Calculated properties

formula & symmetry & case & method & remark & ²⁹Si isotropic hyperfine coupling constant [MHz] & silicon-29 dipolar hyperfine coupling constant (A∥ − A_iso)/2 [MHz] \\
\hline
beta-Si3N4 & P6_3/m, No. 176 & Ti_Si–P_Si pair, charge -2, spin 1/2, about C1 symmetry, nucleus: Si with 4 N at 1.69 to 1.76 Å, 3.02 Å from the atom with the most spin & hybrid DFT (HSE06) & the isotropic part lacks core polarization & -15.8 & -0.72 \\
α-quartz SiO2 & - & Na_i–B_Si pair, charge +1, spin 1/2, about C1 symmetry, nucleus: Si with 4 O at 1.61 to 1.62 Å, 3.82 Å from the atom with the most spin & r²SCAN on HSE06 geometries & not fully relaxed; the isotropic part lacks core polarization & 3.25 & -0.50 \\
4H-SiC & P63mc & F on C's site next to vanadium (V, which isn't a vacancy) on Si's site, 4H polytype, charge -1, spin 3/2, on the hexagonal site of Si and the quasi-cubic site of C, about Cs symmetry, nucleus: Si with 4 C at 1.84 to 1.91 Å, 3.17 Å from the atom with the most spin, mean of 2 alike & hybrid DFT (HSE06) & the isotropic part lacks core polarization & -8.82 & -0.71 \\
sinoite (Si2N2O) & - & P_Si–Al_Si pair, charge +1, spin 1/2, about C1 symmetry, nucleus: Si with 1 O at 1.61 Å and 3 N at 1.70 to 1.77 Å, 1.77 Å from the atom with the most spin & DD-PBE0 on HSE06 geometries & the isotropic part lacks core polarization & 27.0 & -0.22 \\
diamond cubic Si & Fd-3m & Ga on Si's site next to Te on Si's site, charge 0, spin 1/2, about C3v symmetry, nucleus: Si with 4 Si at 2.36 Å, 4.48 Å from the atom with the most spin, mean of 3 alike, the higher in isotropic coupling's size of 2 such & DD-PBE0 on HSE06 geometries & the cell is far too small for this state; sensitive to the k-mesh; the isotropic part lacks core polarization & -22.9 & 0.06 \\
ZrSiO4 & I41/amd & vacancy of Zr, charge -1, spin 1/2, about C1 symmetry, nucleus: Si with 4 O at 1.61 to 1.70 Å, 1.7 Å from the atom with the most spin & DD-PBE0 on HSE06 geometries & this charge is never the stable one; the state is in doubt; the isotropic part lacks core polarization & 32.8 & -1.01 \\
tetragonal HfSiO4 & I4_1/amd, No. 141 & B_Si–Al_Si pair, charge -1, spin 1/2, about Cs symmetry, nucleus: Si with 4 O at 1.63 to 1.64 Å, 4.15 Å from the atom with the most spin & DD-PBE0 on HSE06 geometries & the isotropic part lacks core polarization & 0.74 & -0.18 \\